Calculated properties

Task: estimate the r2SCAN result for AuIn2 (space group #140) (remark: doubtful).
Answer: density of states N(E) averaged over approximately EF ± 0.4 eV 0.313 states/eV per atom

Task: estimate the r2SCAN result for Hf3Ag2 (space group #139).
Answer: density of states N(E) averaged over approximately EF ± 0.4 eV 0.833 states/eV per atom

Q: What does BLYP give for InGa4AlN3As3 (space group #143)?
A: The density of states N(E) averaged over approximately EF ± 0.4 eV is 0.145 states/eV per atom.

Task: estimate the MS1 result for C15 TaV2.
Answer: density of states N(E) averaged over approximately EF ± 0.4 eV 1.272 states/eV per atom

Task: estimate the HSE06 result for Mg substituting for Ca in CaTi2O4 (space group Cmcm) (1 in 6).
Answer: density of states N(E) averaged over approximately EF ± 0.4 eV 0.039 states/eV per atom

Task: estimate the AM05 result for Nb4N5 (space group #87).
Answer: density of states N(E) averaged over approximately EF ± 0.4 eV 0.235 states/eV per atom

Q: What does r²SCAN+SOC give for TiW6 (space group #166)?
A: The density of states N(E) averaged over approximately EF ± 0.4 eV is 0.458 states/eV per atom.

Q: What does PBEsol give for the S_Se defect in NiCo2Se4 (space group #141) (1 in every 16 substituted)?
A: The density of states N(E) averaged over approximately EF ± 0.4 eV is 0.502 states/eV per atom.

Task: estimate the r²SCAN+SOC result for Ti4BiN2S (space group #187).
Answer: density of states N(E) averaged over approximately EF ± 0.4 eV 0.499 states/eV per atom

Q: What does HSEsol give for the Cd_Mg defect in half-Heusler MgNiSb (space group #216) (1 in every 8 substituted)?
A: The density of states N(E) averaged over approximately EF ± 0.4 eV is 0.350 states/eV per atom.

Q: What does r2SCAN give for the Nb_Ti defect in ZrTi2N (space group #65) (1 in every 18 substituted)?
A: The density of states N(E) averaged over approximately EF ± 0.4 eV is 0.535 states/eV per atom.

Task: estimate the BEEF-vdW result for the V_O^{0} defect (next to 2 Cr) in Ba3ZrCr2O9 (space group #164) (30-site supercell).
Answer: density of states N(E) averaged over approximately EF ± 0.4 eV 0.328 states/eV per atom, spin polarization near the Fermi level 99.89 %, total spin magnetic moment of the cell 10 Bohr magnetons and largest local spin magnetic moment μ_spin 2.306 Bohr magnetons